With r2SCAN+rVV10, we obtain for the reaction O-H* + SiH3Cl → O-SiH3* + HCl (first ligand exchange) on α-cristobalite SiO2(101) with 4.9 single silanols per nm² (1.63 nm² cell) (remark: so low a frequency is only rough) a transition-state ν_imag (lower bound) of 193 cm^-1. With r2SCAN+rVV10, we obtain for the reaction TiCl4 → TiCl3* + Cl* (dissociative adsorption) on bare monoclinic-phase HfO2(-111) (1.31 nm² cell) (remark: so low a frequency is only rough) a transition-state ν_imag (lower bound) of 72 cm^-1. With r2SCAN+rVV10, we obtain for the reaction Te(C2H5)2(g) → TeC2H5* + C2H5* (dissociative adsorption; TeC2H5 goes to the As atom and C2H5 to the Al atom) at two bonded surface atoms (bare Al and bare As) on AlAs(110) (clean surface) (1.36 nm² cell) (remark: so low a frequency is only rough) a transition-state ν_imag (lower bound) of 61 cm^-1.